Ga2AlBAs4 (P3m1, trigonal), [1-100] axis strained uniaxially by -1.5%
functional: GFN1-xTB (tight binding)
strain energy Es: 1.334 meV per atom
uniaxial tensile stress (negative in compression): -1.363 GPa

YI3, atomically thin sheet, using the SbI3 cell parameters
functional: PW91
E_vac − E_CBM: 3.40 eV

CrZrN2Cl (F222, orthorhombic)
functional: vdW-DF-C09
magnetization M: 0.00 μB/atom

naquite (FeSi)
functional: GGA-PBE
average volume per atom: 11.0 Å³/atom